Simulation summary

Q: What does DFT (r2SCAN) give for CeSnOS2 [P4/nmm]?
A: The bare conduction-electron plasma energy Ep is 3.14 eV, the minimum unscreened plasma energy over polarizations is 0.51 eV, the energy of the lowest plasmon mode is 16.02 eV, the solar absorptivity of the opaque material is 63 %, the visible transmittance T_vis at a film thickness of 10 nm is 55 % and the width of the hyperbolic frequency range is 0.71 eV.

Task: estimate the DFT (r2SCAN) result for UMn2Si2 [I4/mmm].
Answer: bare conduction-electron plasma energy Ep 1.81 eV, energy of the lowest plasmon mode 16.83 eV, solar absorptivity of the opaque material 47 %, visible transmittance T_vis at a film thickness of 10 nm 27 % and average interband dielectric loss factor ε″ over the 800–2500 nm band 35

Task: estimate the DFT (r2SCAN) result for Ni4N [Pm-3m].
Answer: bare conduction-electron plasma energy Ep 3.82 eV, energy of the lowest plasmon mode 12.38 eV, plasmonic quality factor −ε1/ε2 at 633 nm 0.25, solar absorptivity of the opaque material 44 %, visible transmittance T_vis at a film thickness of 10 nm 44 % and average interband dielectric loss factor ε″ over the 800–2500 nm band 34

Task: estimate the DFT (r2SCAN) result for CeCuSn [P63/mmc].
Answer: bare conduction-electron plasma energy Ep 1.63 eV, minimum unscreened plasma energy over polarizations 1.03 eV, energy of the lowest plasmon mode 12.71 eV, solar absorptivity of the opaque material 50 %, visible transmittance T_vis at a film thickness of 10 nm 34 % and width of the hyperbolic frequency range 0.00 eV